perovskite-structured SrHfO₃, (110) film at 0% biaxial strain, space group P-1, pseudocubic axes a ≤ b
functional: r2SCAN+rVV10
remark: this method missed its lab check; r2SCAN+rVV10 missed a lab check of how strain shifts anatase's soft mode
soft-mode fraction of the ionic dielectric constant along b: 0.15
relative weight of the soft mode in the phonon part of the permittivity (E ∥ c): 0.15